DD-r2SCAN run on 4H-CSi, V_C-V_C associate, on a hexagonal C lattice site and a quasi-cubic C lattice site, respectively, total spin moment 0 μB in the +2 charge state and 1 μB in the +1 charge state (remark: such barriers missed their lab check, and real ones can be far lower) finished: Marcus capture barrier (electron capture at charge +2) = 1.13 eV, classical capture barrier from the configuration-coordinate curves (hole capture at charge +1) = 0.45 eV, Marcus capture barrier (hole capture at charge +1) = 0.29 eV
r2SCAN run on amorphous indium gallium zinc oxide with an atomic ratio of In:Ga:Zn = 2:1:1, In atom (neighbours O at 2.05, 2.12, 2.19 and 2.24 Å; H at 1.89 and 1.94 Å; nearest metal Zn at 2.96 Å; 1.83 Å from the defect) at an O vacancy holding two H (charge +1; as two H on metals; the missing O was bonded to 1 In, 1 Ga and 2 Zn; nearest metals In at 1.8 Å, Zn at 2.2 Å, Zn at 2.2 Å, Ga at 2.3 Å and Zn at 3.5 Å) (remark: a learned potential made the glass; the structure isn't a minimum in HSE06; this method's Ga and In couplings were 30 to 70% too small in two measured radicals; the isotropic part lacks core polarization; this form is never the stable one in HSE06) finished: isotropic ¹¹⁵In hyperfine coupling = -381 MHz, principal ¹¹⁵In hyperfine value (smallest in size) = -360 MHz, principal ¹¹⁵In hyperfine value (middle in size) = -387 MHz, principal ¹¹⁵In hyperfine value (largest in size) = -396 MHz
PBE0-D3(BJ)//ωB97X-D3(BJ) run on the gas-phase dissociative ionization e⁻ + InMe3(NHMe2) → InMe2(NHMe2) + CH3⁺ + 2 e⁻ (remark: not checked against measurements) finished: thermochemical threshold energy at 0 K = 12.73 eV
RPBE//r2SCAN+rVV10 run on hydroxylated m-ZrO2(-111) with 4.5 bridging OH groups per nm², reaction O-Zr(C5H5)(NMe2)2* + H2O → O-Zr(C5H5)(NMe2)(OH)* + HNMe2 (co-reactant's ligand exchange; following O-H* + ZrCp(NMe2)3 → O-Zr(C5H5)(NMe2)2* + HNMe2; the grafted Zr is bonded to two O of the surface), cell cross-section 1.33 nm² parallel to the surface (remark: not checked against measurements; includes a rearrangement after desorption) finished: desorption energy of the gaseous product = -1.80 eV
r2SCAN+rVV10 run on bare monoclinic HfO2(-111), surface O atom (bonded to 2 Hf, and to Si of the adsorbate; level with the adsorbate-free surface's top heavy atom) beside intact adsorbed SiCl4, coverage 0.76 per nm² (remark: at best metastable, as a reacted form is lower) finished: shortest bond length O-Hf = 2.12 Å, longest bond length O-Hf = 2.17 Å, bond length O-Si (to the adsorbate) = 1.68 Å
rev-vdW-DF2 run on H2* + F* → HF* + H* on Mo(110) predosed to 10.7 F per nm², 1.12 nm² of surface per periodic cell (remark: not checked against measurements; an adsorbed state may be short-lived; the layer rearranges into a higher form than its reference, and a lower one may exist; the layer has a lower arrangement that the search missed) finished: reaction energy (each species adsorbed separately) = 0.32 eV
HSE06 on r2SCAN geometries run on a-InGaZnO4 obtained at a quenching rate of 270 K ps⁻¹, O atom (bonded to 2 In and 2 Zn; 3.07 Å from the defect) at interstitial H (charge -1; as a hydroxyl; nearest metals Zn at 2.2 Å, Zn at 2.3 Å, In at 2.5 Å, In at 2.6 Å and In at 2.7 Å) (remark: such values missed their lab check; a learned potential made the glass; metals trap two of the electrons, and in HSE06 such forms are almost never as stable as charge +1; includes a lasting rearrangement of the glass) finished: quadrupole coupling C_Q of ¹⁷O = -2.21 MHz
B2GP-PLYP-D3(BJ)//ωB97X-D3(BJ) run on the gas-phase dissociative ionization e⁻ + SiBr(NMe2)3 → SiBr(NMe2)2⁺ + NMe2 + 2 e⁻ (remark: not checked against measurements) finished: thermochemical threshold energy at 0 K = 9.85 eV
scalar-relativistic PBE0 run on isolated neutral Ga–Os diatomic system, CM-frame energies, classical scattering off the repulsive wall of the lowest electronic state found (remark: not checked against measurements) finished: momentum-transfer cross section (at 100 eV) = 4.52 Å², momentum-transfer cross section (at 300 eV) = 2.90 Å², momentum-transfer cross section (at 1000 eV) = 1.66 Å², momentum-transfer cross section (at 3000 eV) = 0.937 Å²
r2SCAN run on Zn at the Cu(111)/TiN(111) coincidence interface with N-terminated TiN, most favorable segregation site, 1 solute per 0.66 nm², supercell with 4:3 surface cells, rotation angle 30°, in-plane strains in TiN of -2.4% and -2.4% (remark: an idealized interface, with no sites tried inside the TiN) finished: shortest Zn-Cu distance from the solute = 2.45 Å, Bader charge of the Zn solute = 0.26 e, Voronoi volume of the Zn solute = 11.5 Å³
r2SCAN run on quartz (O2Si) in P3221, point defect V_Si, total spin moment of 0 μB in the -2 charge state and 1 μB in the -3 charge state (remark: a lower electronic state was found; an unsure charge correction; from an extrapolated curve; such values missed their lab check) finished: relaxation energy (charge -3, from the geometry of charge -2) = 4.05 eV
RPBE//rev-vdW-DF2 run on adsorbed CH2NH on Ru(10-11) (remark: the same calculation in rev-vdW-DF2 missed its lab check) finished: adsorption energy (negative if bound) = -1.46 eV, formation energy (against CH4(g), NH3(g) and H2(g)) = 1.00 eV